DFT results

compound & case & functional & remark & result \\
\hline
aqueous equilibrium [Cd(C6H5O7)(H2O)5]⁻ ⇌ [Cd(C6H5O7)(OH)(H2O)2]²⁻ + 2 H2O + H⁺ & ligand, in any protonation state: citrate & ωB97M-V/SMD//B3LYP-D4 with 12 explicit outer waters & this method missed its lab check; the method's mean absolute error on like measurements is 1.6 log units & pKa at 25 °C 11.9; standard Gibbs energy of reaction at 25 °C 68.1 kJ/mol \\
loss of H⁺ from [Sn(C6H5O2)(H2O)2]⁺ to give [Sn(C6H4O2)(H2O)2] in water & ligand, in any protonation state: catecholate & r²SCAN-D4/SMD//B3LYP-D4 with no outer waters and a literature proton hydration energy & the same calculation in ωB97M-V/SMD missed its lab check; the method's mean absolute error on like measurements is 4.0 log units & pKa at 25 °C -1.3 \\
aqueous reaction [Zr(C2H3O2)(OH)(H2O)5]2+ + H2O ⇄ [Zr(C2H3O2)(OH)2(H2O)5]+ + H+ & ligand, in any protonation state: acetate & PBE0-D3(BJ)/SMD//B3LYP-D4 with no outer waters and a literature proton hydration energy & the same calculation in ωB97M-V/SMD missed its lab check; the method's mean absolute error on like measurements is 4.1 log units & pKa at 25 °C 4.1 \\
the aqueous equilibrium [Pb(CH2N5)(H2O)4]⁺ ⇌ [Pb(CH2N5)(OH)(H2O)3] + H⁺ & ligand, in any protonation state: 5-aminotetrazolate & r²SCAN-D4/SMD//B3LYP-D4 with 12 explicit outer waters & the same calculation in ωB97M-V/SMD missed its lab check; the method's mean absolute error on like measurements is 2.6 log units & pKa at 25 °C 5.2 \\